Simulation summary

PET-OMat-S (machine-learned potential) gives Cu2OS [R-3m] an isotropic shear modulus μ (Hill approximation) of 42.20 GPa, a VRH-averaged elastic modulus E of 114.4 GPa, a Poisson's ratio (Hill) of 0.355, a polycrystalline longitudinal sound velocity of 5.515 km/s, an aggregate shear-wave velocity V_S of 2.613 km/s and a Debye temperature from elastic constants of 384.8 K.